{"compound": "monoclinic Sc4Fe4Si3Ge", "space_group": "Pm, no. 6", "method": "r2SCAN", "remark": "doubtful: a missing or small moment may come from starting with too little spin, or none", "heat of formation [eV atom⁻¹]": -0.50}
{"compound": "rhombohedral Nb2Cd3Ir3", "space_group": "R-3m, no. 166", "system": "superlattice, 2/2 stacking", "method": "optPBE-vdW", "heat of formation [eV atom⁻¹]": -0.08}
{"compound": "rhombohedral CrMoO4", "space_group": "R3m, no. 160", "system": "superlattice, 1/1 stacking", "method": "rev-vdW-DF2", "heat of formation [eV atom⁻¹]": -1.94}
{"compound": "A15 W3Si", "space_group": "Pm-3n", "method": "PBEsol", "heat of formation [eV atom⁻¹]": -0.11}
{"compound": "tetragonal Al2Te3", "space_group": "I4_1md, no. 109", "experimental value": "Al2Te3 (phase not stated): formation enthalpy -78 kcal/mol (298 K, combustion microbomb calorimetry)", "method": "r2SCAN", "heat of formation [eV atom⁻¹]": -0.54}
{"compound": "hexagonal Hf2OsIn3", "space_group": "P6_3/mmc, no. 194", "method": "r2SCAN", "heat of formation [eV atom⁻¹]": -0.05}
{"compound": "rhombohedral ZnHfO3", "space_group": "R3c, no. 161", "method": "SevenNet-0+D3(BJ) (machine-learned potential)", "heat of formation [eV atom⁻¹]": -2.72}
{"compound": "LaAuInGa2", "space_group": "Imm2", "method": "HSE06", "heat of formation [eV atom⁻¹]": -0.68}
{"compound": "orthorhombic LaYIr2As2", "space_group": "Pmm2, no. 25", "system": "superlattice, 2/2 stacking", "method": "PET-MAD-S 1.6 (machine-learned potential)", "heat of formation [eV atom⁻¹]": -1.11}
{"compound": "monoclinic CoVS3", "space_group": "P2_1/m, no. 11", "method": "MACE-MPA-0 (machine-learned potential)", "heat of formation [eV atom⁻¹]": -0.67}
{"compound": "rhombohedral ordered Cd0.5Hg0.5Se", "space_group": "R-3m, no. 166", "method": "r²SCAN+rVV10", "remark": "doubtful: it includes the strain energy of another functional's geometry", "heat of formation [eV atom⁻¹]": -0.36}
{"compound": "Pt2Pd2Fe3Co3", "space_group": "Pmn21", "system": "2 + 2 superlattice", "method": "MACE-MPA-0 (machine-learned potential)", "heat of formation [eV atom⁻¹]": -0.05}
{"compound": "tetragonal Ta4V2FeRu", "space_group": "P4/mmm, no. 123", "system": "superlattice, 1/1 stacking", "method": "PBEsol", "heat of formation [eV atom⁻¹]": -0.22}
{"compound": "monoclinic HfNbSi2C4", "space_group": "Pm, no. 6", "system": "superlattice, 1/1 stacking", "method": "HSE06", "remark": "doubtful: it includes the strain energy of another functional's geometry", "heat of formation [eV atom⁻¹]": -0.06}
{"compound": "tetragonal Ga2SSe2", "space_group": "I4_1md, no. 109", "method": "r2SCAN", "heat of formation [eV atom⁻¹]": -0.71}
{"compound": "rhombohedral CuAgAl2O4", "space_group": "R-3m, no. 166", "system": "superlattice, 1/1 stacking", "method": "BLYP", "remark": "doubtful: it includes the strain energy of another functional's geometry", "heat of formation [eV atom⁻¹]": -2.21}
{"compound": "Mn2FeGa", "space_group": "P4/mmm", "method": "PBEsol", "heat of formation [eV atom⁻¹]": -0.05}
{"compound": "trigonal MgPd3Cu2", "space_group": "P-3m1, no. 164", "method": "HSE06", "remark": "doubtful: it includes the strain energy of another functional's geometry", "heat of formation [eV atom⁻¹]": -0.51}
{"compound": "Nb2Te2Se", "space_group": "C2/m", "method": "WC", "remark": "doubtful: it includes the strain energy of another functional's geometry", "heat of formation [eV atom⁻¹]": -0.61}
{"compound": "trigonal CVMo", "space_group": "P3m1, no. 156", "system": "superlattice, 1/1 stacking", "method": "MS2", "remark": "doubtful: it includes the strain energy of another functional's geometry", "heat of formation [eV atom⁻¹]": -0.28}
{"compound": "triclinic RbHSO3", "space_group": "P-1, no. 2", "method": "revTPSS", "remark": "doubtful: it includes the strain energy of another functional's geometry", "heat of formation [eV atom⁻¹]": -1.35}
{"compound": "trigonal CdZn2BiSb", "space_group": "P3m1, no. 156", "system": "superlattice, 3/3 stacking", "method": "SevenNet-0 (machine-learned potential)", "heat of formation [eV atom⁻¹]": 0.04}
{"compound": "tetragonal SrCaGe2N2", "space_group": "P4mm, no. 99", "system": "superlattice, 1/1 stacking", "method": "r2SCAN", "heat of formation [eV atom⁻¹]": -0.71}
{"compound": "rhombohedral Ni6SnSb", "space_group": "R-3m, no. 166", "system": "superlattice, 2/2 stacking", "method": "r2SCAN", "heat of formation [eV atom⁻¹]": -0.13}
{"compound": "monoclinic Ba2CaMgCd2Sb2As2", "space_group": "Cm, no. 8", "method": "revTPSS", "remark": "doubtful: it includes the strain energy of another functional's geometry", "heat of formation [eV atom⁻¹]": -0.83}
{"compound": "orthorhombic ordered WSi0.5Ge1.5", "space_group": "Amm2, no. 38", "method": "r²SCAN-L", "heat of formation [eV atom⁻¹]": 0.11}
{"compound": "orthorhombic BaCaMg4Sb4", "space_group": "Cmme, no. 67", "system": "superlattice, 2/2 stacking", "method": "LDA", "remark": "doubtful: it includes the strain energy of another functional's geometry", "heat of formation [eV atom⁻¹]": -0.69}
{"compound": "orthorhombic Mn2N", "space_group": "Pnnm, no. 58", "method": "r2SCAN", "remark": "doubtful: it includes the strain energy of another functional's geometry", "heat of formation [eV atom⁻¹]": -0.31}
{"compound": "cubic PtGe2", "space_group": "Fm-3m, no. 225", "method": "r2SCAN", "heat of formation [eV atom⁻¹]": -0.29}
{"compound": "monoclinic YLuBi2O8", "space_group": "C2, no. 5", "system": "superlattice, 1/1 stacking", "method": "HSE06", "heat of formation [eV atom⁻¹]": -2.00}
{"compound": "monoclinic Ti2Rh", "space_group": "C2/m, no. 12", "method": "TM", "remark": "doubtful: it includes the strain energy of another functional's geometry", "heat of formation [eV atom⁻¹]": -0.48}
{"compound": "HgCdSTe", "space_group": "R3m", "method": "r2SCAN", "heat of formation [eV atom⁻¹]": -0.39}